DFT results

At the r2SCAN+D3(BJ) level, vanadium at the Ti position (site 1 of 3) in Ti₅Sn₂ in #12 (site fraction 1/20) shows an energy of substitution of -0.17 eV.

According to DFT (PBEsol), Se at the P position (SeP) (8-fold site) in CsZn₄P₃ in #123 (site fraction 1/12) (remark: doubtful) has an energy of substitution of -0.04 eV.

According to DFT (PBEsol), Zn at the Si position (ZnSi) in HfCu₂Si₂ in #139 (site fraction 1/10) has an energy of substitution of 0.06 eV.

According to HSE06 hybrid DFT, Cl at the Te position (ClTe) (6-fold site) in Nb₃Te₄ in #176 (site fraction 1/16) (remark: doubtful) has an energy of substitution of 0.09 eV.

According to r2SCAN meta-GGA, Ba at the La position (BaLa) in MgLaIr₂Ge₂ in #164 (site fraction 1/6) (remark: doubtful) has an energy of substitution of 1.27 eV.

According to HSE06 hybrid DFT, As substituting for P in GaAl2PSb2 in Cm (1 in 6) (remark: doubtful: it includes the strain energy of another functional's geometry) has an energy of substitution of 0.04 eV.

At the BEEF-vdW level, Sb at the Hf position (SbHf) in Hf₂TiSe₄Te₂ in #12 (site fraction 1/6) (remark: doubtful: it includes the strain energy of another functional's geometry) shows an energy of substitution of 3.19 eV.

At the r2SCAN+D3(BJ) level, Hf substituting for Ta (site 1 of 2) in 4Hc-TaSe2 in P63mc (1 in 16) (remark: doubtful: the cells may differ in a second way, such as a distortion that only some of them made, so their differences needn't come from the stated change) shows an energy of substitution of -1.09 eV.

According to DFT (PBEsol), Hg at the Cu position (HgCu) (site 1 of 2) in luzonite Cu₃AsS₄ (site fraction 1/15) has an energy of substitution of 0.77 eV.

According to r2SCAN+rVV10, F at the O position (FO) in La₅Si₃O in #193 (site fraction 1/4) has an energy of substitution of 0.21 eV.

According to DFT (PBEsol), Rh at the Pt position (RhPt) in Cu3Au-type PtCu₃ (site fraction 1/8) has an energy of substitution of 0.81 eV.

At the revTPSS level, Ba at the Y position (BaY) in YInSe₂ in #166 (site fraction 1/7) (remark: doubtful: it includes the strain energy of another functional's geometry) shows an energy of substitution of 1.18 eV.